Simulation summary

PBEsol (partly with r2SCAN force constants) + T-matrix and Boltzmann transport gives a Mn substitutional in diamond cubic elemental silicon in Fd-3m (neutral, 3 unpaired electrons, 1e20 defects/cm³, 300 K, relaxation-time approximation) (remark: the same calculation in r2SCAN missed its lab check; leaves out scattering by the defect's spin or reorientation; rough, as its electronic state depends on the k-points; rough, as an atom is too loosely held to be harmonic) a cut-off frequency below which phonon modes account for 50% of the lattice heat conduction of 4.6 THz and a cutoff phonon mean free path for 50% accumulation of κ$_{lat}$ of 27 nm.
PBEsol (partly with r2SCAN force constants) + T-matrix and Boltzmann transport gives an Ag dopant on a C site in zinc-blende carborundum (charge +3, no free-carrier scattering, 1e20 defects/cm³, 300 K, relaxation-time approximation) (remark: the same calculation in r2SCAN missed its lab check on dopants that give free carriers; the defect's scattering is probably a little low; from a small supercell, whose images affect the defect strongly) a cut-off frequency below which phonon modes account for 50% of the lattice heat conduction of 4.8 THz and a cutoff phonon mean free path for 50% accumulation of κ$_{lat}$ of 260 nm.
HSE06 (partly with r2SCAN force constants) + T-matrix and Boltzmann transport predicts that a Pd substitutional in C (carbon) in Fd-3m (charge -1, 3 unpaired electrons, no free-carrier scattering, 1e20 defects/cm³, 300 K, relaxation-time approximation) (remark: the same calculation in r2SCAN missed its lab check on dopants that give free carriers; leaves out scattering by the defect's spin or reorientation; from a small supercell, whose images affect the defect strongly) has a cut-off frequency below which phonon modes account for 50% of the lattice heat conduction of 12 THz and a cutoff phonon mean free path for 50% accumulation of κ$_{lat}$ of 190 nm.
r2SCAN + T-matrix and Boltzmann transport gives a Te dopant on a P site in zinc-blende indium monophosphide in F-43m (charge +1, no free-carrier scattering, 1e20 defects/cm³, 300 K, relaxation-time approximation) (remark: this method missed its lab check on dopants that give free carriers; the defect's scattering is probably a little low) a cut-off frequency below which phonon modes account for 50% of the lattice heat conduction of 1.2 THz and a cutoff phonon mean free path for 50% accumulation of κ$_{lat}$ of 240 nm.
HSE06 (partly with r2SCAN force constants) + T-matrix and Boltzmann transport predicts that a Sb dopant on a Ga site in zinc-blende gallium monoarsenide (charge +2, no free-carrier scattering, 1e20 defects/cm³, 300 K, relaxation-time approximation) (remark: the same calculation in r2SCAN missed its lab check on dopants that give free carriers; the defect's scattering is probably a little low; the change in the bonds probably reaches beyond the atoms calculated; from a small supercell, whose images affect the defect strongly) has a cut-off frequency below which phonon modes account for 50% of the lattice heat conduction of 1.6 THz and a cutoff phonon mean free path for 50% accumulation of κ$_{lat}$ of 240 nm.
HSE06 (partly with r2SCAN force constants) + T-matrix and Boltzmann transport gives F at an interstitial site in bixbyite diindium trioxide (charge -1, no free-carrier scattering, 1e20 defects/cm³, 300 K, relaxation-time approximation) (remark: the same calculation in r2SCAN missed its lab check on dopants that give free carriers; the defect's scattering is probably a little low) a cut-off frequency below which phonon modes account for 50% of the lattice heat conduction of 1.5 THz and a cutoff phonon mean free path for 50% accumulation of κ$_{lat}$ of 120 nm.
HSE06 (partly with r2SCAN force constants) + T-matrix and Boltzmann transport gives a Li dopant on a Ga site in β-gallium sesquioxide in C2/m (tetrahedral Ga site, charge -2, no free-carrier scattering, 1e20 defects/cm³, 300 K, relaxation-time approximation) (remark: the same calculation in r2SCAN missed its lab check on dopants that give free carriers; the defect's scattering is probably a little low; the change in the bonds probably reaches beyond the atoms calculated) a cut-off frequency below which phonon modes account for 50% of the lattice heat conduction of 2.1 THz and a cutoff phonon mean free path for 50% accumulation of κ$_{lat}$ of 76 nm.
HSE06 (partly with r2SCAN force constants) + T-matrix and Boltzmann transport gives a Co dopant on an Al site in wurtzite aluminium nitride (charge -1, 3 unpaired electrons, no free-carrier scattering, 1e20 defects/cm³, 300 K, relaxation-time approximation) (remark: the same calculation in r2SCAN missed its lab check on dopants that give free carriers; the defect's scattering is probably a little low; leaves out scattering by the defect's spin or reorientation) a cut-off frequency below which phonon modes account for 50% of the lattice heat conduction of 3.3 THz and a cutoff phonon mean free path for 50% accumulation of κ$_{lat}$ of 480 nm.
r2SCAN + T-matrix and Boltzmann transport predicts that a Fe dopant on a Ga site in ZnInGaO$_{4}$ (IGZO) in R3m (ordered model, neutral, 5 unpaired electrons, 1e20 defects/cm³, 300 K, relaxation-time approximation) (remark: this method missed its lab check; leaves out scattering by the defect's spin or reorientation; the real, disordered material conducts heat much less well) has a cut-off frequency below which phonon modes account for 50% of the lattice heat conduction of 1.8 THz and a cutoff phonon mean free path for 50% accumulation of κ$_{lat}$ of 170 nm.
PBEsol (partly with r2SCAN force constants) + T-matrix and Boltzmann transport predicts that interstitial H in rutile SnO2 in P42/mnm (charge +1, no free-carrier scattering, 1e20 defects/cm³, 300 K, relaxation-time approximation) (remark: the same calculation in r2SCAN missed its lab check on dopants that give free carriers; the defect's scattering is probably a little low) has a cut-off frequency below which phonon modes account for 50% of the lattice heat conduction of 2.8 THz and a cutoff phonon mean free path for 50% accumulation of κ$_{lat}$ of 62 nm.
HSE06 (partly with r2SCAN force constants) + T-matrix and Boltzmann transport gives a Hg dopant on a Ga site in hexagonal gallium mononitride (charge -1, no free-carrier scattering, 1e20 defects/cm³, 300 K, relaxation-time approximation) (remark: the same calculation in r2SCAN missed its lab check on dopants that give free carriers; the defect's scattering is probably a little low; from a small supercell, whose images affect the defect strongly) a cut-off frequency below which phonon modes account for 50% of the lattice heat conduction of 3.6 THz and a cutoff phonon mean free path for 50% accumulation of κ$_{lat}$ of 130 nm.
r2SCAN + T-matrix and Boltzmann transport gives a Co dopant on a B site in c-boron nitride (charge -1, 3 unpaired electrons, no free-carrier scattering, 1e20 defects/cm³, 300 K, relaxation-time approximation) (remark: this method missed its lab check on dopants that give free carriers; the defect's scattering is probably a little low; leaves out scattering by the defect's spin or reorientation) a cut-off frequency below which phonon modes account for 50% of the lattice heat conduction of 10 THz and a cutoff phonon mean free path for 50% accumulation of κ$_{lat}$ of 100 nm.
HSE06 (partly with r2SCAN force constants) + T-matrix and Boltzmann transport predicts that C on Mg's site in MgO in Fm-3m (charge -2, 2 unpaired electrons, C relaxed off the site, like an interstitial beside a vacancy, no free-carrier scattering, 1e20 defects/cm³, 300 K, relaxation-time approximation) (remark: the same calculation in r2SCAN missed its lab check on dopants that give free carriers; the defect's scattering is probably a little low; leaves out scattering by the defect's spin or reorientation) has a cut-off frequency below which phonon modes account for 50% of the lattice heat conduction of 5.9 THz and a cutoff phonon mean free path for 50% accumulation of κ$_{lat}$ of 22 nm.
r2SCAN + T-matrix and Boltzmann transport predicts that a Co dopant on a B site in zinc-blende boron monophosphide (charge +1, 1 unpaired electron, no free-carrier scattering, 1e20 defects/cm³, 300 K, relaxation-time approximation) (remark: this method missed its lab check on dopants that give free carriers; leaves out scattering by the defect's spin or reorientation; rough, as its spin state depends on the k-points) has a cut-off frequency below which phonon modes account for 50% of the lattice heat conduction of 7.0 THz and a cutoff phonon mean free path for 50% accumulation of κ$_{lat}$ of 50 nm.